Simulation summary

| formula | system | theory | remark | quadrupole coupling eQVzz/h of ¹⁷O [MHz] | net spin on the atom (in its Voronoi cell) [electrons] |
|---|---|---|---|---|---|
| ferroelectric orthorhombic hafnium oxide | defect pair of a native oxygen interstitial and a native oxygen interstitial, charge +1, spin 1/2, about C1 symmetry, nucleus: O with 1 O at 1.32 Å and 3 Hf at 2.15 to 2.80 Å, part of the defect, 1.32 Å from the atom with the most spin | r2SCAN on HSE06 geometries | this charge is never the stable one; the electron may be partly the host's own | -15.2 | 0.269 |